Calculated properties

- Sc8ZrN6 [R-3], neutral Zr-on-Sc antisite (3-fold site), 30-atom cell, from the pure elements: PBEsol formation energy E<sub>f</sub> 0.3 eV
- MgLa<sub>2</sub>GeO<sub>6</sub> [R-3], Na-on-La substitution (Na<sub>La</sub>), sublattice concentration 1/8: PBEsol substitution energy E<sub>sub</sub> 8.3 eV
- U<sub>2</sub>AsN<sub>2</sub> [P-3m1], Si-on-As substitution (Si<sub>As</sub>), Si doping level: 16.7%: mBEEF DOS within ~0.4 eV of E<sub>F</sub> 1.403 states/eV per atom, spin polarization near the Fermi level 91.85 %, total spin magnetic moment of the cell 17 Bohr magnetons, maximum local spin moment 1.557 Bohr magnetons
- K2Fe2AlGaH12 [C2]: r²SCAN (remark: doubtful) average distance from Ga to its 6 nearest neighbors 1.838 Å
- La<sub>2</sub>IrO<sub>5</sub> (lanthanum iridium oxide) [I-4]: HSE06 DOS within ~0.4 eV of E<sub>F</sub> 0.046 states/eV per atom, spin polarization near the Fermi level 38.33 %, maximum local spin moment 1.327 Bohr magnetons
- Mg3Ni5O8 [R-3m], Pt substituting for Ni (site 1 of 3), 1 in 10: r²SCAN+rVV10 (remark: not the ground state) substitution energy E<sub>sub</sub> 3.7 eV
- ordered Ga<sub>0.25</sub>Al<sub>0.75</sub>As [R3m], Pb-on-Al substitution (Pb<sub>Al</sub>) (site 4 of 6), sublattice concentration 1/18: r²SCAN a-axis lattice constant 4.037 Å, length of lattice vector c 79.08 Å, average distance from the impurity site to the 4 nearest atoms 2.763 Å, atomic volume change ΔΩ/Ω<sub>0</sub> 1.753 %
- Co-Al compound CoAl<sub>3</sub> [P6<sub>3</sub>/mmc], (0001)-oriented surface, 15.0 Å thick film: LDA vacuum work function 3.8 eV
- Mn<sub>3</sub>P (manganese phosphide) [Cmcm]: r²SCAN+rVV10 (remark: not the ground state) magnetization M 2.2 μB per atom
- AcZn2VN4 [I-42m], neutral V-on-Ac antisite, 32-atom cell: r²SCAN0 theoretical largest eigenvalue gap in the neighborhood of the Fermi level 3.261 eV, theoretical energy gap between occupied and unoccupied states 3.261 eV, total spin magnetic moment of the cell 2 Bohr magnetons, maximum local spin moment 1.578 Bohr magnetons
- Li-Ba-Bi compound Li<sub>4</sub>BaBi<sub>2</sub> [C2/m]: PBEsol a-axis lattice constant 8.349 Å, cell parameter along the b axis 4.823 Å, length of lattice vector c 9.200 Å, volumetric mass density 5.484 g cm⁻³, average nearest-neighbor distance 2.940 Å, average distance from Bi to its 7 nearest neighbors 2.934 Å
- Mg-La-Zn-In compound MgLaZn<sub>2</sub>In [I-4m2], (100)-oriented surface, 4.4 Å thick film: PET-MAD-S 1.6 (machine-learned potential) surface formation energy 1.1 J m-2